At the SevenNet-l3i5 (machine-learned potential) level, Ga2AlLi3S6 (space group Cm) shows a transverse speed of sound in a polycrystal of 2.050 km/s and an elastic Debye temperature of 262.9 K. At the HSE06 hybrid DFT level, a PtBaSi3(100) slab (space group I4mm) (11.0 Å film) shows a work function of 3.6 eV. According to rev-vdW-DF2, an arsenic substitutional on sulfur (site 5 of 6) in SnNbZrS6 (space group P3m1) (1 in 24) has a density of states within about 0.4 eV of the Fermi level of 0.337 states/eV per atom. According to HSEsol+SOC, Al3Ni2Ce2Si5 (space group Cm) has a calculated band gap of 0.0 eV. At the SG4 level, a PdVNb6(100) slab (space group I4/mmm) (9.1 Å film) shows a work function of 4.3 eV. At the GGA-PBEsol level, neutral interstitial oxygen in HfAu (space group P4/nmm) (32-atom cell) shows a density of states within about 0.4 eV of the Fermi level of 0.468 states/eV per atom. According to DFT-LDA, BiFePb2O6 (space group C2/m) (remark: not the ground state) has a magnetic moment of 0.3 μB/atom. At the r2SCAN meta-GGA level, an Ir5VNb4(110) slab (space group P4/mmm) (6.0 Å film) shows a work function of 4.5 eV. According to vdW-DF-C09, a selenium substitutional on phosphorus (4-fold site) in Zn2Ag2Sr3P4 (space group P-3m1) (1 in 16) (remark: doubtful: it includes the strain energy of another functional's geometry) has a substitution energy of -0.4 eV. According to rev-vdW-DF2, a gallium substitutional on silicon in Zn4Sc3Si2 (space group P31m) (1 in 6) (remark: doubtful: it includes the strain energy of another functional's geometry) has a substitution energy of 0.1 eV. According to GGA-PBEsol, a neutral aluminum vacancy defect (site 3 of 5) in ordered AlP0.8Sb0.2 (space group Cm) (50-atom cell, from the pure elements) has a formation energy of 2.8 eV. At the r2SCAN meta-GGA level, a germanium substitutional on aluminum (site 3 of 3) in Al4Au3MgCa2 (space group C222) (1 in 12) shows a substitution energy of -0.4 eV. At the SG4 level, a neutral Se vacancy (next to 1 Pt and 2 Te) in a sheet of PtTeSe4 (36-atom cell, from the pure elements) (remark: doubtful: it includes the strain energy of another functional's geometry) shows a formation energy of 0.7 eV. According to r2SCAN-L, GaIn4P3As2 (space group Imm2) has a calculated band gap of 0.4 eV. According to GGA-PBEsol, FeKAs (space group P4/nmm) has a density of states within about 0.4 eV of the Fermi level of 0.923 states/eV per atom, a spin polarisation near the Fermi level of -21.28 % and a largest spin moment on one atom of 0.289 μB. According to GGA-PBEsol, an Al5Rh4Ru(110) slab (space group P4/mmm) (6.3 Å film) has a surface energy of 2.3 J/m2.